Computed values

We ran GGA-PBEsol on Fe substituting for Mn (site 1 of 3) in MnGa (R-3m) (1 in 13) and found that its substitution energy is -0.21 eV.